Computed values

According to DFT-r2SCAN, an O atom (bonded to 2 Ga and 1 Zn; 3.32 Å from the defect) at an O vacancy holding two H (charge 0; as two H on metals; the missing O was bonded to 2 In and 1 Zn; nearest metals In at 2.1 Å, In at 2.5 Å, Zn at 2.5 Å, Zn at 2.6 Å and Zn at 3.7 Å) in low-density a-InGaZnO4 (ρ = 4.75 g/cm³) (remark: such values missed their lab check; a learned potential made the glass) has a C_Q(¹⁷O) of 4.79 MHz and a ηQ of 0.66.
At the HSE06 on r²SCAN geometries level, SiGe (F-43m) with Sb on 3.12% of the Si sites (7.3×10²⁰ cm⁻³) (ordered alloy, periodic array of neutral dopants, at the undoped r2SCAN lattice, no spin-orbit coupling) (remark: not checked against measurements) shows an EF − EC (rigid-band approximation, undoped host at the same electron concentration) of 0.242 eV and a N(EF) of the undoped host with rigid bands filled to the same electron concentration of 4.8e+21 per eV per cm³.